First-principles data

optB88-vdW run on orthorhombic NbPd2 (Immm), ε_biax = -1% in the (100) plane finished: DOS within ~0.2 eV of E_F = 0.610 states/eV per atom, Fermi velocity averaged over the Fermi surface = 5.375 10⁵ m/s
rev-vdW-DF2 run on Cd4SnSe5 (I4/mmm), +2% uniaxial strain along [110] finished: DOS within ~0.2 eV of E_F = 0.180 states/eV per atom
GGA-PBEsol run on Ti3Cu3SiGe2 (P-62m) finished: DOS within ~0.2 eV of E_F = 0.749 states/eV per atom, Voigt–Reuss–Hill shear modulus = 91.84 GPa, Hill-averaged Young's modulus = 229.9 GPa, C11 = 260.0 GPa, C12 = 89.76 GPa, C13 = 112.7 GPa
HSE run on tetragonal MgIr2Ga (P4/mmm), ε_biax = +0.75% in the (100) plane finished: DOS within ~0.2 eV of E_F = 0.208 states/eV per atom, Fermi velocity averaged over the Fermi surface = 11.18 10⁵ m/s, total energy per atom referenced to zero strain = 1.982 meV atom⁻¹, direction-averaged in-plane stress σ_ip (positive for tension) = 2.985 GPa